{"formula": "Si(100)-(2×1), with one H on each dimer atom", "case": "surface Si atom (bonded to 3 Si, and to Hf of the adsorbate; 0.2 Å above the adsorbate-free surface's top heavy atom) beside the adsorbed product of the step Si-H* + Hf(NEtMe)4 → Si-Hf(NEtMe)3* + HNEtMe, coverage 0.85 per nm²", "xc": "HSE06 ΔSCF on r2SCAN+rVV10 geometries", "remark": "its lab check passed, but had no case like this; the product may have lower forms", "core-level Si 2p3/2 binding energy (from the vacuum level of the adsorbate-free surface, calibrated to one measured line) [eV]": 103.61, "core-level Si 2p3/2 binding-energy shift (relative to the substrate's own line) [eV]": -0.30}